TaWTe in P4/nmm
functional: r2SCAN+rVV10
ρ_calc: 13.21 g/cm3
cohesion energy: 6.47 eV per atom
electronic density of states at the Fermi level N(EF): 0.466 per eV per atom